Simulation summary

Formula	Symmetry	Method	Remark	Energy of formation [eV/atom]	lab value
LiSb3O4Br2	Amm2	r2SCAN+D4	doubtful: it includes the strain energy of another functional's geometry	-1.47	-
ilmenite-type CuVO3	R-3	GGA-PBEsol	-	-1.78	-
Sn2S3Se	P-3m1	MACE-MPA-0+D3(BJ) (machine-learned potential)	-	-0.52	-
Mo₃Ru₂Ni	P-6m2, No. 187	GGA-PBEsol	-	0.09	-
SbO₂ (diantimony tetroxide)	C2/m, No. 12	HSE06+D3(BJ)	-	-0.82	Sb2O4 (phase not stated): formation enthalpy = -907.5 kJ/mol (298 K)
Cu₂ZnZrSe₄	I-42m, No. 121	r²SCAN	-	-0.77	-
ordered In₀.₄Ga₀.₄Al₀.₂As₀.₈P₀.₂	Cm, No. 8	MACE-MPA-0+D3(BJ) (machine-learned potential)	-	-0.28	-
ordered Hg₀.₅Zn₀.₅Se	Cm, No. 8	GGA-PBEsol	-	-0.43	-
Sr₆Sb₂AsBr₃	C2/m, No. 12	optB88-vdW	-	-1.69	-
ordered TiGe₀.₂₅Si₁.₇₅	P4mm, No. 99	r2SCAN+SOC	-	-0.29	-
HfCu2Si2	I4/mmm	revTPSS	doubtful: it includes the strain energy of another functional's geometry	-0.45	-
vacancy-ordered double perovskite rubidium hafnium chloride	-	mBEEF	-	-2.28	-